Simulation summary

PET-OMat-S (machine-learned potential) gives Li2Ni4As3P (space group Amm2) a volume of 15 Å³ per atom.

PBEsol predicts that ZrTiMo2N2 (space group Pm) has a density of states within about 0.2 eV of the Fermi level of 0.560 states/eV per atom, a shear modulus (Hill average) of 128.0 GPa, a Young's modulus (Hill average) of 328.9 GPa, a Drude plasma energy (mean over directions) of 4.121 eV, a resistivity times mean free path, ρλ (mean over directions) of 12.00 10⁻¹⁶ Ω m² and a Poisson's ratio (Hill average) of 0.285.

LDA gives Sr4TeSe3 (space group R-3m) a volume of 30 Å³ per atom.

HSEsol predicts that SrPtCuZn (space group R3m) has a calculated band gap of 0.0 eV.